Calculated properties

Compound & Symmetry & Theory & Result \\
\hline
KCoSe2 & R3m & HSE06 & volume per atom 21 Å3/atom \\
Hf$_4$AgZn & P4/mmm & LDA & density of states within about 0.2 eV of the Fermi energy 0.686 states/eV per atom \\